First-principles data

## zinc-blende BeS
MACE-MPA-0+D3(BJ) (machine-learned potential) results
energy relative to wurtzite: -17.96 meV per atom